Computed values

With PBEsol on HSE06 geometries, we obtain for interstitial Rh in alpha-Al2O3 (R-3c) (charge 0, spin 1/2, about C1 symmetry, nucleus: O with 4 Al at 1.91 to 2.06 Å and 1 Rh at 2.26 Å, 2.26 Å from the atom with the most spin) an isotropic hyperfine parameter a for ¹⁷O of -59.9 MHz, a ¹⁷O anisotropic HFCC A_aniso (A∥ = A_iso + 2A_aniso) of -10.2 MHz, a C_Q(¹⁷O) of 2.09 MHz and an integrated spin magnetization in the atom's Voronoi volume of 0.067 electrons.

Calculations on Si on Hf's site next to interstitial Cu in monoclinic HfO2 (P21/c) (charge 0, spin 1/2, about C1 symmetry, nucleus: O with 1 Cu at 2.08 Å and 3 Hf at 2.11 to 2.17 Å, 2.08 Å from the atom with the most spin) with r2SCAN on HSE06 geometries (remark: in a test radical the isotropic part was over 25% off the all-electron value) yield an isotropic hyperfine parameter a for ¹⁷O of -53.7 MHz and a ¹⁷O anisotropic HFCC A_aniso (A∥ = A_iso + 2A_aniso) of -7.85 MHz.